Computed values

amorphous In-Ga oxide (In:Ga = 2:1), In atom (bonded to 5 O; 3.89 Å from the defect) at an O vacancy holding one H (charge +1; as H on metal; the missing O was bonded to 1 In and 2 Ga; nearest metals In at 1.6 Å, Ga at 1.9 Å, Ga at 3.2 Å, In at 3.2 Å and Ga at 3.3 Å) | HSE06 on r²SCAN geometries (remark: such values missed their lab check, which had only other elements; a learned potential made the glass; includes a lasting rearrangement of the glass) | ¹¹⁵In quadrupolar coupling constant C_Q 143 MHz
a-In-Zn-O (cation ratio In:Zn = 2:1), In atom (bonded to 5 O at 2.07 to 2.28 Å), quenched structure 6, no defects | r²SCAN with semicore states (remark: such values missed their lab check, which had only other elements; a learned potential made the glass) | ¹¹⁵In quadrupolar coupling constant C_Q -245 MHz
non-crystalline In–Ga–Zn oxide with [In]:[Ga]:[Zn] = 10:1:1, In atom (bonded to 5 O; 3.16 Å from the defect) at an O vacancy holding two H (charge 0; as two H on metals; the missing O was bonded to 2 In and 1 Ga; nearest metals In at 1.8 Å, In at 2.1 Å, Ga at 2.9 Å, In at 3.2 Å and In at 3.5 Å) | HSE06 on r²SCAN geometries (remark: such values missed their lab check, which had only other elements; a learned potential made the glass) | ¹¹⁵In quadrupolar coupling constant C_Q -232 MHz
amorphous In-Ga-Zn oxide (In:Ga:Zn = 3:1:1), In atom (bonded to 5 O and 2 H; to 6 O without the defect; 1.94 Å from the defect) at an O vacancy holding two H (charge 0; as two H on metals; the missing O was bonded to 3 In and 1 Zn; nearest metals In at 2.1 Å, In at 2.1 Å, Zn at 2.3 Å, In at 2.5 Å and Zn at 2.9 Å) | HSE06 on r²SCAN geometries (remark: such values missed their lab check, which had only other elements; a learned potential made the glass) | ¹¹⁵In quadrupolar coupling constant C_Q -110 MHz
non-crystalline In–Ga–Zn oxide with [In]:[Ga]:[Zn] = 3:2:1, In atom (bonded to 5 O and 1 H; to 6 O without the defect; 2.10 Å from the defect) at interstitial H (charge -1; as H on metal; nearest metals Ga at 1.7 Å, In at 2.1 Å, In at 2.1 Å, In at 2.9 Å and Ga at 3.2 Å) | LAK on r²SCAN geometries (remark: such values missed their lab check, which had only other elements; a learned potential made the glass; usually not the lowest form at this charge) | ¹¹⁵In quadrupolar coupling constant C_Q 220 MHz
a-In-Ga-O (cation ratio In:Ga = 1:2), In atom (bonded to 5 O at 2.10 to 2.18 Å), quenched structure 4, no defects | LAK on r²SCAN geometries (remark: such values missed their lab check, which had only other elements; a learned potential made the glass) | ¹¹⁵In quadrupolar coupling constant C_Q 240 MHz
a-In-Zn-O (cation ratio In:Zn = 5:1), In atom (bonded to 5 O; 2.69 Å from the defect) at interstitial H (charge -1; as a hydroxyl; nearest metals Zn at 2.3 Å, Zn at 2.6 Å, In at 2.7 Å, In at 2.7 Å and In at 3.0 Å) | LAK on r²SCAN geometries (remark: such values missed their lab check, which had only other elements; a learned potential made the glass; it may ionize in a larger cell; metals trap two of the electrons, and in HSE06 such forms are almost never as stable as charge +1; includes a lasting rearrangement of the glass) | ¹¹⁵In quadrupolar coupling constant C_Q 262 MHz